Compound, Symmetry, Theory, Result
Li2SrI4, "C2/m, monoclinic", r2SCAN+rVV10, Li-site Vzz -0.037 ×10²¹ V/m²; asymmetry parameter η of the Li EFG tensor 0.94; magnitude of the Li quadrupole coupling constant 0.036 MHz; highest Li NQR frequency 0.020 MHz; Sr-site Vzz 1.92 ×10²¹ V/m²; asymmetry parameter η of the Sr EFG tensor 0.49
potassium germanium fluoride, "P-3m1, trigonal", r²SCAN, K-site Vzz 0.37 ×10²¹ V/m²; asymmetry parameter η of the K EFG tensor 0.00; magnitude of the K quadrupole coupling constant 0.541 MHz; highest K NQR frequency 0.270 MHz; Ge-site Vzz 0.96 ×10²¹ V/m²; asymmetry parameter η of the Ge EFG tensor 0.00
Na3PTe4, "I-43m, cubic", r2SCAN+rVV10, Na-site Vzz -0.59 ×10²¹ V/m²; asymmetry parameter η of the Na EFG tensor 0.00; magnitude of the Na quadrupole coupling constant 1.48 MHz; highest Na NQR frequency 0.738 MHz; P-site Vzz 0.00 ×10²¹ V/m²; Te-site Vzz 81.8 ×10²¹ V/m²
BaSrMgSi2O7, "P21, monoclinic", r²SCAN, Ba-site Vzz -11.2 ×10²¹ V/m²; asymmetry parameter η of the Ba EFG tensor 0.41; magnitude of the Ba quadrupole coupling constant 64.1 MHz; highest Ba NQR frequency 32.9 MHz; Sr-site Vzz -3.76 ×10²¹ V/m²; asymmetry parameter η of the Sr EFG tensor 0.51
Cs2TeI6, Fm-3m, r2SCAN+rVV10, Cs-site Vzz 0.00 ×10²¹ V/m²; Te-site Vzz 0.00 ×10²¹ V/m²; I-site Vzz 60.3 ×10²¹ V/m²; asymmetry parameter η of the I EFG tensor 0.00; magnitude of the I quadrupole coupling constant 1003 MHz; highest I NQR frequency 301 MHz
Sr4BiPI2, "P2/m, monoclinic", r2SCAN+rVV10, Bi-site Vzz 12.6 ×10²¹ V/m²; asymmetry parameter η of the Bi EFG tensor 0.82; magnitude of the Bi quadrupole coupling constant 129 MHz; highest Bi NQR frequency 20.2 MHz; P-site Vzz 1.57 ×10²¹ V/m²; asymmetry parameter η of the P EFG tensor 0.86
Cs2UF8, "Imm2, orthorhombic", r²SCAN, Cs-site Vzz -10.6 ×10²¹ V/m²; asymmetry parameter η of the Cs EFG tensor 0.55; magnitude of the Cs quadrupole coupling constant 0.877 MHz; highest Cs NQR frequency 0.182 MHz; U-site Vzz 61.0 ×10²¹ V/m²; asymmetry parameter η of the U EFG tensor 0.03
TaO(AsO4), "Pnma, orthorhombic", r²SCAN, Ta-site Vzz 9.52 ×10²¹ V/m²; asymmetry parameter η of the Ta EFG tensor 0.54; magnitude of the Ta quadrupole coupling constant 730 MHz; highest Ta NQR frequency 152 MHz; As-site Vzz 1.44 ×10²¹ V/m²; asymmetry parameter η of the As EFG tensor 0.67
Ag3Fe(AsO4)2, "C2/m, monoclinic", r2SCAN+U, Fe-site Vzz 2.93 ×10²¹ V/m²; asymmetry parameter η of the Fe EFG tensor 0.51; As-site Vzz 2.10 ×10²¹ V/m²; asymmetry parameter η of the As EFG tensor 0.32; magnitude of the As quadrupole coupling constant 15.8 MHz; highest As NQR frequency 8.02 MHz
Nb6FeNi, "I4/mmm, tetragonal", r²SCAN, Fe-site Vzz -3.44 ×10²¹ V/m²; asymmetry parameter η of the Fe EFG tensor 0.00; Ni-site Vzz 0.40 ×10²¹ V/m²; asymmetry parameter η of the Ni EFG tensor 0.00; magnitude of the Ni quadrupole coupling constant 1.56 MHz; highest Ni NQR frequency 0.779 MHz
Ag8ZnAl4, "C2/m, monoclinic", r²SCAN, Zn-site Vzz -1.26 ×10²¹ V/m²; asymmetry parameter η of the Zn EFG tensor 0.54; magnitude of the Zn quadrupole coupling constant 3.71 MHz; highest Zn NQR frequency 1.06 MHz
NbGe2, Fddd, r²SCAN, Nb-site Vzz 4.98 ×10²¹ V/m²; asymmetry parameter η of the Nb EFG tensor 0.26; magnitude of the Nb quadrupole coupling constant 38.5 MHz; highest Nb NQR frequency 6.38 MHz; Ge-site Vzz -11.5 ×10²¹ V/m²; asymmetry parameter η of the Ge EFG tensor 0.21